HSE06 + SOC gives ZnSe/MgS on GaAs(001) a conduction-band edge of MgS above that of ZnSe of 0.582 eV, a valence-band edge of ZnSe above that of MgS of 1.63 eV, a computed energy gap of ZnSe of 2.32 eV and a computed energy gap of MgS of 4.53 eV.

HSE06 + SOC predicts that the junction between In0.3125Al0.375Ga0.3125As0.8125P0.1875 and InP on a (110) InP substrate has a conduction-band edge of InP above that of In0.3125Al0.375Ga0.3125As0.8125P0.1875 of -0.0877 eV, a valence-band edge of In0.3125Al0.375Ga0.3125As0.8125P0.1875 above that of InP of 0.259 eV, a computed energy gap of In0.3125Al0.375Ga0.3125As0.8125P0.1875 of 1.21 eV and a computed energy gap of InP of 1.38 eV.

HSE06 + SOC predicts that In0.375Ga0.625As/In0.6875Ga0.3125As on In0.6875Ga0.3125As(001) has a conduction-band edge of In0.6875Ga0.3125As above that of In0.375Ga0.625As of -0.0924 eV, a valence-band edge of In0.375Ga0.625As above that of In0.6875Ga0.3125As of 0.0901 eV, a computed energy gap of In0.375Ga0.625As of 0.460 eV and a computed energy gap of In0.6875Ga0.3125As of 0.457 eV.

HSE06 + SOC predicts that the junction between ZnSe0.625Te0.375 and AlAs0.125P0.25Sb0.625 on a (110) InP substrate (remark: this method failed a lab check: barrier for electrons) has a conduction-band edge of AlAs0.125P0.25Sb0.625 above that of ZnSe0.625Te0.375 of 0.217 eV.